| formula | space group | system | method | remark | result |
|---|---|---|---|---|---|
| ScAgO2 | P63/mmc | +0.5% biaxial strain in the (0001) plane | PET-OMAD-S (machine-learned potential) | - | κl,avg (300 K) 16.44 W m⁻¹ K⁻¹; lattice thermal conductivity κ⊥ (normal to c) at 300 K 14.19 W m⁻¹ K⁻¹; c-axis lattice thermal conductivity at 300 K 20.95 W m⁻¹ K⁻¹; mean phonon thermal conductivity κph at 300 K, excluding phonon-isotope scattering 16.50 W m⁻¹ K⁻¹ |
| SrHfCoAs2 | I-4m2, tetragonal | - | PBEsol+DMFT | - | computed VBM–CBM gap 0.00 eV |
| PdAu2In | P4/mmm | - | MS0 | - | density of states N(E) averaged over approximately EF ± 0.2 eV 0.445 states/eV per atom; average electron speed at the Fermi level 6.894 10⁵ m/s |
| Sr6Te3S2Se | C2, monoclinic | - | r²SCAN | - | directionally averaged hole effective mass (harmonic mean) 0.477 mₑ; frequency of the highest optical mode at Γ in the computed cell 206.8 1/cm; Sr6S5Se–Sr6Te5Se mixing energy (C2/m endmembers as reference) 38.35 meV/atom |
| Cu3AuI4 | P-43m, cubic | - | PBEsol+SOC | - | CBM effective mass 0.09 mₑ |
| Al2PBi | Pmc2_1, orthorhombic | - | PET-OMAD-S (machine-learned potential) | - | ΔEf -0.17 eV/atom |
| Au2InO4 | I4_1/a, tetragonal | - | GGA-PBEsol | doubtful: the cell is unstable against strain in DFT | second-order elastic constant C11 182.7 GPa; second-order elastic constant C12 169.1 GPa; second-order elastic constant C13 95.54 GPa; second-order elastic constant C33 180.7 GPa; second-order elastic constant C44 10.21 GPa |
| Y2GeBr2 | R-3m, rhombohedral | - | r2SCAN+D3(BJ) | - | ΔEf -1.83 eV/atom |
| Sc2NbGaC | P4/mmm | - | HSE | - | cell volume per atom 16.7 Å³ per atom |
| Sc8Se7S5 | C2, monoclinic | - | GGA-PBEsol | - | average distance between S and its 4 nearest neighbours 2.573 angstrom; average distance between Se and its 4 nearest neighbours 2.668 angstrom |
| HgAs2 | P-3m1, trigonal | - | GGA-PBEsol | - | lattice parameter along the a axis 3.704 angstrom; c lattice constant 5.634 angstrom; ρ 8.692 g/cc; average nearest-neighbor distance ⟨dNN⟩ 2.703 angstrom |
| HfTi3Mo2Pt2 | I4mm, tetragonal | (110) in-plane biaxial strain of +2.4% | r²SCAN | without LO-TO splitting | ω_max(Γ) 279 1/cm |